{"compound": "Cl interstitial in 4:2:3 (In:Ga:Zn) amorphous In-Ga-Zn oxide", "system": "averaged across sites", "method": "HSE", "remark": "a learned potential made the glass; not checked against measurements; a lower hop is often missed; one hop doesn't show how mobile it is", "minimum single-hop activation energy for Cl migration, q = -1 [eV]": 1.16}
{"compound": "Al₂MgO₄ spinel", "system": "substitutional Br on the O site", "method": "HSE", "remark": "this charge state isn't settled", "nearest-neighbour distance d_NN of Br (neighbour: O), charge +3 [Å]": 2.47, "displacement of Br from the lattice site in charge state +3 [Å]": 0.82}
{"compound": "otherwise hydrogen-covered, 2×1-reconstructed (001) surface of silicon", "system": "reaction F* + H* → HF(g) (recombinative desorption) at facing atoms of two dimer rows (Ge-F and Ge-H), calculated in a cell of 2.36 square nanometers", "method": "rev-vdW-DF2//r2SCAN+rVV10", "remark": "not checked against measurements; a state with two lone dangling bonds may have a lower, spin-polarized form", "reaction energy to the separated products [eV]": 2.02, "reaction energy with the products still adsorbed [eV]": 1.62, "energy of desorption of the volatile reaction product [eV]": 0.41}
{"compound": "a-In-Ga-O (cation ratio In:Ga = 2:1)", "system": "O atom (neighbours In at 2.16 Å (which has 5 O), In at 2.18 Å (5 O), In at 2.24 Å (5 O), In at 2.44 Å (6 O); 2.33 Å from the defect) at an O vacancy holding one H (charge +1; as H on metal; the missing O was bonded to 2 In and 1 Ga; nearest metals Ga at 1.9 Å, In at 2.3 Å, In at 2.6 Å, In at 3.2 Å and In at 3.4 Å)", "method": "r²SCAN", "remark": "not checked against measurements; a learned potential made the glass; without the cell's charged background, about 0.2 eV higher per unit of positive charge; with the core hole its sign may differ", "O 1s XPS binding energy shift (initial-state approximation) referenced to the mean of all O sites in the defect-free film [eV]": 0.82, "defect-induced initial-state shift in the O 1s binding energy of the same atom [eV]": 0.61}
{"compound": "N dangling bond (backed by two Si) with O in place of the N near the interface of Si₂N₂O on Si(001)", "system": "0.4 angstroms inside the Si₂N₂O (amorphous) from interface 1", "method": "TASK", "remark": "one site in one model; shallow levels aren't counted", "charge state of lowest formation energy over the whole Si band gap [e]": 0.00}
{"compound": "InAl3P4", "space_group": "P-43m", "system": "Ir on In's site, an ordered alloy", "method": "r²SCAN", "iridium Bader net charge at a total defect charge of +2 [e]": -0.13, "iridium Bader net charge at a total defect charge of +1 [e]": -0.12}
{"compound": "beta-Ga₂O₃(010) bearing 5.8 terminal OH/nm² and 5.8 bridging OH/nm²", "system": "etch step HF(g) → F (on 1 Ga) + H (on 1 O) (HF splitting its H-F bond, starting over Ga and O), computational cell spanning 1.37 nm² in the surface plane", "method": "r2SCAN+rVV10", "scissile F–H bond length in the transition structure [Å]": 0.95}
{"compound": "amorphous indium gallium zinc oxide with an atomic ratio of In:Ga:Zn = 3:2:1", "system": "O atom (neighbours In at 2.08 Å (which has 5 O), In at 2.12 Å (6 O), In at 2.15 Å (6 O), In at 2.18 Å (6 O)), quenched, defect-free, sample ID 8", "method": "LAK ΔSCF on r2SCAN geometries", "remark": "not checked against measurements; a learned potential made the glass", "O 1s BE shift vs. mean O BE of the defect-free film [eV]": -0.22}
{"compound": "SnO₂(110) (rutile), hydroxylated, with 4.7 terminal OH/nm² and 4.7 bridging OH/nm²", "system": "O atom (in HOZn; bonded to H and Zn; accepting an H bond from O) of the adsorbed product of the step O-ZnEt* + H2O → O-Zn(OH)* + C2H6 (earlier: ZnEt2 binds at O-H and loses Et as C2H6), areal coverage of 0.78 per square nanometer", "method": "r2SCAN+rVV10", "remark": "the product may have lower forms", "length of the O–H bond [Å]": 0.96, "length of the O–Zn bond [Å]": 1.80, "accepted H-bond length (H···acceptor, O donor) [Å]": 2.13, "vertical distance above the highest heavy atom of the adsorbate-free surface [Å]": 2.0}
{"compound": "a-Ga-Zn-O (cation ratio Ga:Zn = 1:2)", "system": "Ga atom (neighbours O at 1.85, 1.87 and 1.91 Å; H at 1.58 Å; nearest metal Zn at 2.96 Å; 1.58 Å from the defect) at an O vacancy holding two H (charge +2; as one H on metal and a hydroxyl; the missing O was bonded to 1 Ga and 3 Zn; nearest metals Ga at 1.7 Å, Zn at 2.3 Å, Zn at 2.8 Å, Zn at 3.0 Å and Zn at 3.4 Å)", "method": "r²SCAN", "remark": "not checked against measurements; a learned potential made the glass; without the cell's charged background, about 0.2 eV higher per unit of positive charge; with the core hole its sign may differ", "Ga 1s XPS binding energy shift (initial-state approximation) referenced to the mean of all Ga sites in the defect-free film [eV]": 0.15, "defect-induced initial-state shift in the Ga 1s binding energy of the same atom [eV]": 0.21}
{"compound": "single Sr atom on suspended single-layer 1H-MoTe₂ with one V_Te in the top face", "system": "as-landed position, atom supplied from below", "method": "r2SCAN+rVV10", "remark": "this method missed its lab check", "z (mid-plane of the sheet = 0) [Å]": -3.94}
{"compound": "bare (0001) β-Si₃N₄", "system": "reacted AlEt3 (split into Al (on N) and 3 × C2H5 (on Si)), areal coverage of 0.67 per square nanometer", "method": "r2SCAN on r2SCAN+rVV10 geometries", "remark": "the surface is metastable, as it has a lower form; other products may be lower", "vacuum level with the adsorbate relative to that of the adsorbate-free surface [eV]": -0.60}